Formula  Space group  System  Theory  Remark  Result
Sr2Ca4TeSe5  C2/m  -  r2SCAN  -  volume 28.7 Å3/atom
Ga3BP4  P-4m2  -  r²SCAN+rVV10  -  calculated Eg (direct) 0.888 eV
Ti2Ru3Sn  P-3m1  -  HSE06  -  volume 14.8 Å3/atom
Zr2TiNb6  Fmmm  at 9 GPa  LDA  -  DOS within ~0.2 eV of EF 1.555 states/eV per atom
BaNi2P2  I4/mmm  +3.6% (001) biaxial strain, out-of-plane dimension fixed  r2SCAN  without LO-TO splitting  top zone-centre optical mode 309 cm^-1
Cu2CdSiTeS3  Cm  -  HSE06  -  highest Γ-point phonon frequency of the simulation cell 499.5 cm^-1; formation energy referenced to the I-42m phases of Cu2CdSiS4 and Cu2CdSiTe4 34.19 meV/atom
CsLi2SeCl  I4mm  -  LDA  -  formation enthalpy -1.60 eV atom⁻¹
ordered In0.5Ga0.5As0.75P0.25  C2  -  HSE06  -  mass density 5.219 g cm⁻³; nearest-neighbor distance averaged over all atoms 2.461 angstrom; length of lattice vector a 12.99 angstrom; b-axis length 5.851 angstrom; lattice constant c 5.850 angstrom; cell angle beta (conventional cell) 116.6 deg